Calculated properties

formula  space group  system  theory  result
Ba2CN2BrI  Cm  -  DFT-PBEsol  a 10.39 Å; b lattice parameter 4.651 Å; c lattice constant 8.065 Å
A15 Nb3Si  Pm-3n  Mg substituting for Nb, 1 in 24  DFT-r2SCAN  a 5.105 Å; average bond length at the dopant site (14 nearest neighbors) 3.008 Å; volumetric strain based on volume per atom 0.394 %
ScBi4SbTe9  Cm  Pb_Bi defect (site 3 of 4), 1 out of 12  r2SCAN+D3(BJ)  a 20.88 Å; b lattice parameter 4.307 Å; c lattice constant 14.45 Å; average bond length at the dopant site (6 nearest neighbors) 3.195 Å; volumetric strain based on volume per atom -0.826 %
Au3Ag2In  P-6m2  -  DFT-r2SCAN  a 2.997 Å; c lattice constant 14.15 Å; crystal density 13.90 g cm⁻³; average nearest-neighbor distance 2.901 Å; smallest interatomic separation 2.877 Å
chalcopyrite cadmium silicon arsenide  I-42d  Ni_Cd defect, 1 out of 8  DFT-r2SCAN  a 5.869 Å; c lattice constant 10.90 Å; average bond length at the dopant site (4 nearest neighbors) 2.405 Å; volumetric strain based on volume per atom -2.162 %
MgFePd6  P4/mmm  -  DFT-PBEsol  a 3.865 Å; c lattice constant 7.723 Å
Sc3AgAl3Ge2  P-62m  -  DFT-r2SCAN  a 6.757 Å; c lattice constant 4.086 Å; crystal density 4.820 g cm⁻³; average nearest-neighbor distance 2.679 Å; smallest interatomic separation 2.604 Å
ordered LiAl0.5Ga0.5Te2  Pc  -  DFT-PBEsol  a 7.384 Å; b lattice parameter 8.976 Å; c lattice constant 7.385 Å; crystal density 4.366 g cm⁻³; average nearest-neighbor distance 2.650 Å; conventional unit cell angle β 105.2 degrees
rock-salt YSe  Fm-3m  S substituting for Se, 1 in 27  DFT-r2SCAN  a 5.752 Å; average bond length at the dopant site (6 nearest neighbors) 2.743 Å; volumetric strain based on volume per atom -0.374 %
PtAu2Cu4  I4/mmm  Ag substituting for Pt, 1 in 4  DFT-r2SCAN  a 5.475 Å; c lattice constant 7.127 Å; average bond length at the dopant site (12 nearest neighbors) 2.686 Å; volumetric strain based on volume per atom 0.517 %
Co4NiSi5  P4/m  -  DFT-r2SCAN  a 6.302 Å; c lattice constant 2.648 Å
ZnGaAlSe3Te  P1  -  DFT-HSE06  a 5.701 Å; b lattice parameter 5.735 Å; c lattice constant 6.805 Å